Calculated properties

ordered Hf₀.₅Zr₀.₅O₂ (space group Pc), N–Sc defect pair (N_O–Sc_Hf), polar orthorhombic phase, Hf and Zr in alternate (001) planes, charge +3, spin 1/2, on the O site with 2 Hf and 1 Zr at a mean 2.11 Å, about C1 symmetry, nucleus: O with 1 N at 1.34 Å, 1 Sc at 2.14 Å, 1 Zr at 2.37 Å and 1 Hf at 2.85 Å, 1.34 Å from the atom with the most spin
functional: hybrid DFT (HSE06)
oxygen-17 hyperfine interaction tensor eigenvalue closest to zero: 14.3 MHz
¹⁷O principal hyperfine coupling constant (middle by magnitude): 16.7 MHz
principal component of A(¹⁷O) with the largest absolute value: -91.4 MHz
core contribution to the ¹⁷O Fermi contact term: 27.8 MHz

rhombohedral BaTiO3 (space group R3m), Sc on Ba's site, in the growth that favours it most, with chemical potentials relative to the elements of -2.98 eV for Sc and -2.32 eV for Ba
functional: r2SCAN with HSE06 band edges
remark: not checked against measurements
formation energy at the VBM for charge state +1: -1.79 eV
defect formation energy E^f for a mid-gap Fermi level: 0.19 eV

Cl (one atom) on suspended graphene containing a divacancy
functional: r2SCAN+rVV10
remark: r2SCAN+rVV10 missed the one such barrier measured; bonds of the sheet break open
permeation barrier across the sheet relative to the landing site: 1.43 eV
transition-state energy for permeation relative to the free atom: 0.03 eV
saddle-point energy for passage through the sheet, referenced to ½ Cl₂: 1.32 eV
relative energy of the penetration transition state, pristine-sheet adatom reference: 0.92 eV

amorphous In-Zn mixed oxide with a molar In-to-Zn ratio of 1:2, O atom (bonded to 4 Zn; 3.10 Å from the defect) at interstitial H (charge -1; as a hydroxyl; nearest metals Zn at 2.3 Å, In at 2.4 Å, Zn at 2.5 Å, Zn at 2.6 Å and In at 3.1 Å)
functional: DFT (r2SCAN)
remark: not checked against measurements; a learned potential made the glass; it may ionize in a larger cell; metals trap two of the electrons, and in HSE06 such forms are almost never as stable as charge +1; includes a lasting rearrangement of the glass; without the cell's charged background, about 0.2 eV higher per unit of positive charge; with the core hole its sign may differ
initial-state O 1s binding energy relative to the average for oxygen in the defect-free film: 0.15 eV
ΔE_B(O 1s, initial state) with respect to the same site in the defect-free cell: 0.00 eV

α-AlF3(01-12) at its sixfold site, reaction Al* + 3 F* + 3 H2O(g) → Al vacancy + Al(OH)3(g) + 3 HF(g) at a top Al atom (originally bonded to 6 F), 1.92 nm² cell
functional: r2SCAN+rVV10
remark: this method missed its lab check on which materials etch
ΔE_rxn per atom removed (overall reaction): 7.21 eV

wurtzite gallium(III) nitride, O–H defect pair (O_N–Hᵢ), net spin 1 μB at charge +1 and 0 μB at charge 0, in a metastable form at charge 0
functional: DFT (r2SCAN)
remark: one charge is never the lowest (negative U); the pair isn't bound at some charges; one charge would lose its carrier to a band; from an extrapolated curve; such barriers missed their lab check, and real ones can be far lower
E_b (Marcus), electron capture, q = +1: 0.20 eV
Marcus barrier for valence-band hole capture by the 0 charge state: 1.16 eV

buckled-dimer Si₀.₅Ge₀.₅(100)p(2×2) surface without adsorbates, surface Ge atom (bonded to 3 Si, and to Al of the adsorbate; 0.3 Å below the adsorbate-free surface's top heavy atom) beside reacted AlMe2(OiPr) (split into C4H10AlO (on Ge and Si) and CH3 (on Si)), coverage 0.82 per nm²
functional: r2SCAN ΔSCF on r2SCAN+rVV10 geometries
remark: its lab check passed, but had no case like this; one random arrangement of the alloy; a 3p hole stands in for the 3d one; other products may be lower
Ge 3d5/2 binding energy (referenced to the vacuum level of the adsorbate-free surface, calibrated to one measured line): 33.92 eV
Ge 3d5/2 binding energy shift relative to the substrate peak: 0.00 eV
Ge 3d5/2 initial-state shift vs. the substrate line: -0.03 eV
Ge 3d5/2 final-state shift vs. the substrate line: 0.03 eV

(10-10) surface of AlN with one NH₂ group bound to each outermost aluminum atom and one hydrogen atom to each outermost nitrogen atom, surface N atom (bonded to H and Al, and to Sn of the adsorbate; accepting an H bond from N; level with the adsorbate-free surface's top heavy atom) beside the adsorbed product of the step N-H* + Sn(NMe2)4 → N-Sn(NMe2)3* + HNMe2, coverage 1.08 per nm²
functional: r2SCAN ΔSCF on r2SCAN+rVV10 geometries
remark: its lab check passed, but had no case like this; the product may have lower forms
N 1s binding energy (referenced to the vacuum level of the adsorbate-free surface, calibrated to one measured line): 400.41 eV
N 1s binding energy shift relative to the substrate peak: -0.45 eV
N 1s initial-state shift vs. the substrate line: -0.53 eV
N 1s final-state shift vs. the substrate line: 0.08 eV